Simulation summary

rev-vdW-DF2 predicts that the reaction cyclo[C(CHC)CH(O)CHCHCHCH]* + O* → cyclo[C(CHC)CH(O)CHCCHCH]* + OH* on Ru(10-11) (remark: this method missed its lab check) has an E_a relative to separately adsorbed reactants of 1.47 eV. rev-vdW-DF2 predicts that the reaction Mo(N(CH3)2)2* + O* → Mo(CH3NCH2)(N(CH3)2)* + OH* on Mo(321) (remark: this method missed its lab check) has an E_a relative to separately adsorbed reactants of 1.14 eV.